{"formula": "Li5Ga11Sb6SiSe9S3", "sg": "P1", "xc": "r2SCAN+rVV10", "V/N [Å³/atom]": 25.1}
{"formula": "GdAg12Cd11ZnGa11Te36", "sg": "Cm", "xc": "r2SCAN+rVV10", "V/N [Å³/atom]": 31.9}